Compound; Symmetry; System; Functional; Remark; Result
BrHK2S; No. 11; -; PET-MAD-S 1.6 (machine-learned potential); -; energy of formation -1.39 eV/atom
Pd5Sr; No. 191; -; PET-OMat-S (machine-learned potential); -; energy of formation -0.37 eV/atom
S8TiZr3; No. 166; at p = 4 GPa; r2SCAN+D3(BJ); -; lowest optical phonon at the zone centre (negative if imaginary) 52.18 cm⁻¹
anti-rutile NTi2; -; uniaxial ε_[110] = +1.5%, ε_⊥ = 0; DFT-PBEsol; without LO-TO splitting; top optical phonon 650 cm-1